Computed values

We ran r2SCAN-L on a neutral titanium antisite on the tungsten site (TiW) in cubic TiTaWMo (#216) (periodic cell with 32 atoms) and found that its DOS within ~0.4 eV of EF is 1.235 states/eV per atom.